crystal	space group	case	functional	remark	result
Al	Fm-3m	cleavage through a sheet of W on Al sites in the (111) plane, Γ_W = 3.63 nm⁻² (1 per 4 primitive 2D cells), cell charge q = 0, cleaved between atomic planes spaced by 2.30 Å	RPBE on rescaled r2SCAN geometries	the same calculation in r2SCAN missed its lab check	change in the relaxed work of separation per W atom (its segregation energy from the crystal to the new surface, negative if it embrittles) 0.58 eV; relative change in the relaxed work of separation (from the pure crystal's) 21.6 %
GaN	-	Fe at the Ga position, μ_tot(q = 0) = 5 μB, μ_tot(q = -1) = 4 μB	r2SCAN + one-dimensional multiphonon theory with HSE06 coupling	one charge would lose its carrier to a band; this level is far from its measurements; other routes probably dominate; such values missed their lab check badly, and real capture can be far faster	direct multiphonon capture cross-section at 300 K (electron capture at charge 0) 2.2e-23 cm²
pristine W(110) compared to a-HfO2 with a surface OH density of 6.7 per nm²	-	initial uptake of tetrakis(dimethylamido)hafnium after the inhibitor trimethoxy(propyl)silane (100 Pa; a layer with a one-molecule gap in each cell wherever it stays), 10 Pa precursor partial pressure	transition-state theory on r2SCAN+rVV10 (no better than guessing on published processes)	this method missed its lab check on sticking probabilities; first steps on ideal surfaces, not a film's selectivity; one patch of a glass that a learned potential made; the limits are for a further step that takes 1 s or no time; this approach missed its lab check on selectivity	lower limit of log10 of the uptake rate on W(110) over that on HfO2 (150 °C) 4.1; upper limit of log10 of the uptake rate on W(110) over that on HfO2 (150 °C) 11.6
acac* + NH3* → Hacac* + NH2* on Ir(211)	-	Hacac: acetylacetone (enol), acac: acetylacetonate	RPBE//rev-vdW-DF2	the barrier may be too low, as DFT didn't follow the whole path	activation barrier from the separately adsorbed reactants 1.14 eV
gaseous CuCp(C2Me2)	-	name: (2-butyne)(cyclopentadienyl)copper	binary-encounter-Bethe (BEB) theory on Hartree-Fock orbitals with an ωB97M-V threshold	not checked against measurements; Hartree-Fock's electronic state may differ from DFT's	total electron-impact ionization cross section at 8 eV 0.470 Å²; total electron-impact ionization cross section at 10 eV 1.45 Å²; total electron-impact ionization cross section at 12 eV 2.47 Å²; total electron-impact ionization cross section at 15 eV 4.21 Å²; total electron-impact ionization cross section at 20 eV 7.98 Å²; total electron-impact ionization cross section at 30 eV 14.3 Å²
amorphous SiO2 with 4.1×10¹⁴ OH/cm²	-	MoO2Cl2 adsorbed on a full inhibitor layer of CF3COOH (bound by CF3COOH + OH* → C2O2F3* + H2O; 3.4 per nm²), 1.45 nm² slab cell, gas phase at 10 Pa	transition-state theory on r2SCAN+rVV10	not checked against measurements; one patch of a glass that a learned potential made; the slab has a lower form; with estimated vibrations	log10 of the equilibrium fractional coverage by the intact molecule, ignoring reactions (400 °C) -9.4
CaF2	Fm-3m	interstitial Li, lowest-energy state along the hop path	DFT-HSE06	not checked against measurements	isotropic principal value of the elastic dipole (positive if it expands the crystal) (charge +1, Fermi level at the valence band top) 3.6 eV
hydroxylated (-111) surface of monoclinic HfO2 with 2.3 terminal and 2.3 bridging OH groups per nm²	-	N atom (bonded to H, C and N; donating an H bond to O) of intact adsorbed 1,2,4-triazole, adsorbate coverage of 0.76 per nm²	HSE06 ΔSCF on r2SCAN+rVV10 geometries	its lab check passed, but had no case like this	core-level N 1s binding energy (from the vacuum level of the adsorbate-free surface, calibrated to one measured line) 406.60 eV
bond cleavage in TaF3* yielding TaF2* + F* on ε-TaN(10-11) terminated by N atoms	-	-	RPBE//rev-vdW-DF2	this method puts whole depositions too far uphill	reaction energy (each species adsorbed separately) -0.62 eV
amorphous gallium zinc oxide with an atomic Ga:Zn ratio of 1:1	-	hydroxyl's H at interstitial H (charge -1; with two electrons trapped on metals)	DFT-r2SCAN	such values missed their lab check, which had only other elements; a learned potential made the glass; some sites may ionize in a larger cell; most sites include a lasting rearrangement of the glass; most sites are probably less stable than at charge +1	size of the quadrupole coupling C_Q of ²H (mean over 8 sites) 0.238 MHz; size of the quadrupole coupling C_Q of ²H (lowest of 8 sites) 0.176 MHz; size of the quadrupole coupling C_Q of ²H (highest of 8 sites) 0.285 MHz; scatter (1σ) of the size of the quadrupole coupling C_Q of ²H (over 8 sites) 0.037 MHz
ScSi	Cmcm	0.2 at.% excess Sc	r2SCAN + transition-state theory with r2SCAN vibrations	this method missed its lab check on diffusion in compounds; a lower path may exist	Arrhenius activation energy at 300 °C of the net-transport (not tracer) diffusivity of Sc (along b) 3.79 eV; log10 of the net-transport (not tracer) diffusivity of Sc in cm²/s at 100 °C (along b) -53.2; log10 of the net-transport (not tracer) diffusivity of Sc in cm²/s at 300 °C (along b) -35.3; log10 of the net-transport (not tracer) diffusivity of Sc in cm²/s at 400 °C (along b) -30.4; prefactor of the net-transport (not tracer) diffusivity of Sc (along b) 0.01 cm²/s; activation volume of the net-transport (not tracer) diffusivity of Sc (along b) 0.84 atomic volumes
reaction CoCp(CO)2* → Co(cyclo[CCHCHCHCH])(CO)2* + H* on Si-terminated CoSi2(111) precovered with 1.3 Co(Cp) per nm²	-	slab cell with a surface area of 1.49 nm²	optB88-vdW//rev-vdW-DF2	the same calculation in rev-vdW-DF2 missed its lab check on clean surfaces' barriers	reverse activation barrier from the separately adsorbed products 0.96 eV; energy of the transition state relative to the gas-phase reactant -0.38 eV